DFT results

When H|Si2|CN at +3% strain with 14.5×10¹² holes per cm² is calculated with VASP (PBE, rigid bands), the Stark shift ΔE_g is -28 meV, the gate bias is -1.58 V and the capacitance-equivalent SiO₂ thickness is 1.70 nm. When CN|Si1Ge1Si1|F at −1.2% strain with 20×10¹² holes per cm² is calculated with VASP (PBE, rigid bands), the Stark shift ΔE_g is 19 meV, the gate bias is -5.40 V and the capacitance-equivalent SiO₂ thickness is 1.78 nm. We ran VASP (PBE, rigid bands) on H|Ge1Si1|F at −3% strain with 15×10¹² holes per cm² and found that its Stark shift ΔE_g is 35 meV. We ran VASP (PBE, rigid bands) on the Cl/Si3/H stack (strain +1%, 1.65e13 holes/cm²) and found that its Stark shift ΔE_g is 22 meV. When Br|Si3|H with 4.5×10¹² electrons per cm² is calculated with our DFT code (LDA, charged gate), the Stark shift ΔE_g is 33 meV, the gate bias is 0.0995 V and the capacitance-equivalent SiO₂ thickness is 1.55 nm. We ran Quantum ESPRESSO (PBE, charged gate) on H/Ge4/H at a sheet hole density of 2.1×10¹³ cm⁻² and found that its Stark shift ΔE_g is -34 meV and its gate bias is -1.42 V. When H|Si6|H at −1% strain with 15×10¹² electrons per cm² is calculated with our DFT code (LDA, rigid bands), the Stark shift ΔE_g is -74 meV. When H/Si2Ge1Si1/H under 0.5% tensile strain at a sheet electron density of 4×10¹² cm⁻² is calculated with Quantum ESPRESSO (PBE, charged gate), the Stark shift ΔE_g is -97 meV, the gate bias is 1.16 V and the capacitance-equivalent SiO₂ thickness is 1.81 nm. When F|Ge2|Br at +1.5% strain with 12.5×10¹² electrons per cm² is calculated with r²SCAN, the Stark shift ΔE_g is -13 meV. When Br|Si3|H at −2% strain with 19.5×10¹² electrons per cm² is calculated with Quantum ESPRESSO (PBE, charged gate), the Stark shift ΔE_g is 30 meV, the gate bias is 1.57 V and the capacitance-equivalent SiO₂ thickness is 1.39 nm. We ran r²SCAN on the Br/Si3/H slab with a sheet hole concentration of 20×10¹² cm⁻² and found that its Stark shift ΔE_g is 31 meV and its capacitance-equivalent SiO₂ thickness is 1.39 nm. We ran VASP (PBE, rigid bands) on CN|Si3Ge1|Br at +1% strain with 12×10¹² holes per cm² and found that its Stark shift ΔE_g is -140 meV and its capacitance-equivalent SiO₂ thickness is 1.85 nm. When F|Si1Ge2Si1|NC at −2% strain with 10.5×10¹² electrons per cm² is calculated with VASP (PBE, rigid bands), the Stark shift ΔE_g is -33 meV and the capacitance-equivalent SiO₂ thickness is 1.92 nm. We ran Quantum ESPRESSO (PBE, charged gate) on H|Si1Ge2Si1|CH3 at +1.9% strain with 19×10¹² electrons per cm² and found that its Stark shift ΔE_g is -27 meV, its gate bias is 2.41 V and its capacitance-equivalent SiO₂ thickness is 1.76 nm. We ran our DFT code (LDA, charged gate) on the CH3-terminated Si6 slab with an H-passivated back side at +1.5% strain and a sheet hole concentration of 8.5×10¹² cm⁻² and found that its Stark shift ΔE_g is -69 meV, its gate bias is -0.166 V and its capacitance-equivalent SiO₂ thickness is 1.75 nm. We ran our DFT code (LDA, rigid bands) on H|Ge2Si1|H at −0.7% strain with 6×10¹² electrons per cm² and found that its Stark shift ΔE_g is 24 meV and its capacitance-equivalent SiO₂ thickness is 1.80 nm.